Calculated properties

Formula  Space group  System  Theory  Remark  Density of electronic states g(E) within roughly 0.2 eV on either side of the Fermi level [states/eV per atom]  Spin polarisation near the Fermi level [%]  Largest single-site spin moment (m_max) [Bohr magnetons]
Ru3Ir3Co  R3m  (11-20) surface, 5.3 Å film  r²SCAN  doubtful  1.054  -12.75  2.127